Calculated properties

Within LDA, Ag substituting for Sr in orthorhombic SrSnO3 (Pnma) (1 in 8) is found to have a net spin moment of the cell of 1.001 μB and a largest spin moment on one atom of 0.334 μB.
Cu3AuLi16 (I4/m) was studied in HSE06 (remark: doubtful: it includes the strain energy of another functional's geometry), where its energy of mixing from AuLi4 and CuLi4 in the I4/m structure equals 0.010 meV/atom.
Neutral antisite zirconium on the copper sublattice in zirconium copper aluminum silicide Zr3CuAl3Si2 (P31m) (54-atom cell, from the pure elements) was studied in LDA (remark: doubtful: it includes the strain energy of another functional's geometry), where its formation energy equals 2.86 eV.
Ge6Se5S (Imm2) was studied in rev-vdW-DF2, where its volume equals 23.6 Å³ per atom.